formula	method	remark	result
Ru(101̄1)/ScAlN₂(110) [wurtzite (10-10)] junction	r2SCAN+rVV10	-	shortest distance across 2.01 Å; interface dipole 1.88 eV
F-43m AlP(110) on I-42d CuAlS2(110), fit 3	r2SCAN+rVV10	this method missed its lab check	valence offset (film less substrate) -0.15 eV; conduction offset (film less substrate) -0.52 eV